Computed values

Within HSE06, a Ga vacancy near the interface of pseudomorphic Al0.5Ga0.5N on GaN(0001) (6.2 Å into the GaN from interface 1, the Ga face, (0001), of GaN against Al0.5Ga0.5N, at a site bonded to 4 N) (remark: one site in one model; the defect moves or rebonds away from this site; this method missed its lab check) is found to have a trap energy E_T − E_V for the +3/0 transition, with respect to the Al₀.₅Ga₀.₅N valence band of 1.33 eV and a (+3/0) charge transition level below the CBM of Al₀.₅Ga₀.₅N of 2.82 eV.
Within r2SCAN, a Zn atom (bonded to 4 O; 3.41 Å from the defect) at an O vacancy holding one H (charge +1; as H on metal; the missing O was bonded to 4 In; nearest metals In at 2.0 Å, In at 2.4 Å, In at 2.4 Å, In at 2.9 Å and In at 3.4 Å) in amorphous indium-zinc oxide (5:1 In:Zn) (remark: such values missed their lab check; a learned potential made the glass) is found to have a ⁶⁷Zn quadrupolar coupling constant C_Q of 15.1 MHz and an asymmetry η_Q of the quadrupole coupling tensor of 0.30.